Simulation summary

- Sc2Al (space group P63/mmc): RPBE local spin moment on Sc 0.00 μ_B
- hcp scandium: MS2 local spin moment on Sc 0.39 μ_B
- ScCo2 (space group Fd-3m): BEEF-vdW local spin moment on Sc 0.32 μ_B, local spin moment on Co 1.28 μ_B